Computed values

r²SCAN+rVV10 run on Sr4As2O [I4/mmm, tetragonal] finished: averaged Sr self-IFC = 82 N/m, averaged As self-IFC = 67 N/m, averaged O self-IFC = 112 N/m
r²SCAN+rVV10 and r²SCAN run on ZnInAlSe4 [I-4] finished: mean longitudinal optical phonon energy = 28 meV
r²SCAN with spin–orbit coupling run on zinc-blende beryllium sulfide [F-43m, cubic], hole carriers finished: Seebeck coefficient at 600 K and a carrier concentration of 1e+18 cm⁻³ = 679 μV K⁻¹, Seebeck coefficient at 600 K and a carrier concentration of 1e+19 cm⁻³ = 482 μV K⁻¹, Seebeck coefficient at 600 K and a carrier concentration of 1e+20 cm⁻³ = 288 μV K⁻¹, Seebeck coefficient at 600 K and a carrier concentration of 1e+21 cm⁻³ = 120 μV K⁻¹
r²SCAN with spin–orbit coupling run on NdTlS2 [R-3m, rhombohedral], hole carriers finished: Seebeck coefficient at 900 K and a carrier concentration of 1e+18 cm⁻³ = 520 μV K⁻¹, Seebeck coefficient at 900 K and a carrier concentration of 1e+19 cm⁻³ = 324 μV K⁻¹, Seebeck coefficient at 900 K and a carrier concentration of 1e+20 cm⁻³ = 151 μV K⁻¹
GGA-PBEsol run on Hf5Te4 [I4/m, tetragonal] finished: SC transition temperature (mu star = 0.10) = 0.41 K, SC transition temperature (mu star = 0.16) = 0.00 K
r2SCAN meta-GGA run on zirconia [P4/n, tetragonal] (remark: has imaginary modes) finished: most negative vibrational frequency of the lattice = -39 1/cm, maximum phonon frequency = 764 1/cm, highest LO phonon frequency at Γ = 764 1/cm [lab value: ZrO2 (fluorite, Fm-3m): zone-centre LO phonon 680 cm⁻¹]
r2SCAN meta-GGA run on MnHfSi [Pnma, orthorhombic] finished: averaged Hf self-IFC = 187 N/m, averaged Mn self-IFC = 166 N/m, averaged Si self-IFC = 196 N/m
HSE06 with spin–orbit coupling run on Cs2HgF4 [I4/mmm], electrons finished: Seebeck coefficient at 900 K and a carrier concentration of 1e+18 cm⁻³ = -571 μV K⁻¹, Seebeck coefficient at 900 K and a carrier concentration of 1e+19 cm⁻³ = -374 μV K⁻¹, Seebeck coefficient at 900 K and a carrier concentration of 1e+20 cm⁻³ = -188 μV K⁻¹, Seebeck coefficient at 900 K and a carrier concentration of 1e+21 cm⁻³ = -60 μV K⁻¹